Computed values

With DFT-r2SCAN, we obtain for Li₆CuB₄O₁₀ [P1̄] a bulk modulus of 68 GPa.

Calculations on Sc4PdPt2 [R-3m] with DFT-r2SCAN yield a shear modulus of 45.0 GPa, a Young's modulus of 120 GPa, a Poisson ratio of 0.33, a density of 8.21 g/cm³, a hydrostatic bulk modulus of 117 GPa and a universal anisotropy index of 0.24.

Calculations on Nb2BC [Cmcm] with DFT-r2SCAN yield a reflectance (450 nm) of 51 %, a reflectance (550 nm) of 50 %, a reflectance (633 nm) of 49 % and a reflectance (650 nm) of 48 %.

With r2SCAN+rVV10, we obtain for LaHoPdTe₃ [P2₁/m] a mean Bader basin volume (La) of 23.2 Å³, a mean Bader basin volume (Ho) of 16.7 Å³, a mean Bader basin volume (Pd) of 20.8 Å³ and a mean Bader basin volume (Te) of 37.4 Å³.